We ran HSE06+D3 on an atomically thin sheet of SnPtS2Se2 (space group Cm, No. 8) (1 layer) and found that its cleavage energy is 0.25 J/m².
When a (010) slab of intermetallic CaPtGa2 (about 10 Å thick, with Sr for the outermost Ca) is calculated with PBEsol, the calculated band gap is 0.00 eV.
We ran PBEsol+DMFT on Ir-site Bi in Cu3Au-type NbIr3 (1 in 24) and found that its largest lasting moment of a d shell in the paramagnet is 0.038 μB and its largest instantaneous moment of a d shell is 1.695 μB.
When a (100) film of Ca2AgIn (about 10 Å thick ({110} on the underlying cubic axes)) is calculated with r²SCAN (remark: doubtful), the density of states within about 0.2 eV of the Fermi level is 0.664 states/eV per atom.
We ran PBEsol on Ga-site Sn (site 5 of 5) in scandium gallium aluminum nitride ScGa5Al2N8 (space group Cm, No. 8) (1 in 10) and found that its calculated widest gap near the Fermi level is 1.945 eV and its calculated gap between filled and empty levels is 0.000 eV.
We ran r²SCAN on Al4As3Sb (space group I212121) and found that its lattice constant a is 5.804 Å, its lattice constant b is 5.807 Å and its lattice constant c is 23.17 Å.
We ran LAK on a neutral N vacancy (next to 4 Nb and 2 Ta) in tantalum niobium nitride TaNb3N4 (space group Amm2, No. 38) (24-atom cell, from the pure elements) (remark: doubtful: it includes the strain energy of another functional's geometry) and found that its formation energy is 4.53 eV.
When a neutral Hf vacancy (site 1 of 2) in Hf4MoC3N2 (space group R-3m, No. 166) (30-atom cell, from the pure elements) is calculated with r²SCAN, the formation energy is 5.17 eV.
We ran HSE06 on the (001) surface of Ag2CuIn4 (space group C2/m) (5.4 Å film) (remark: doubtful: it includes the strain energy of another functional's geometry) and found that its surface energy is 0.62 J/m².
When Fe substituting for Ru (site 1 of 2) in TiTaRu2 (space group Cmmm) (1 in 12) is calculated with PBEsol, the substitution energy is 0.36 eV.
We ran PET-MAD-S 1.6 (machine-learned potential) on TiNb2Cu (space group P4mm) and found that its shear modulus (Hill average) is 39.92 GPa, its Young's modulus (Hill average) is 108.9 GPa, its elastic constant C11 is 177.8 GPa, its elastic constant C12 is 139.6 GPa, its elastic constant C13 is 94.50 GPa and its elastic constant C33 is 186.7 GPa.
We ran MACE-MPA-0 (machine-learned potential) on Nb6Mo5Ru (space group Immm) and found that its bulk modulus is 259 GPa.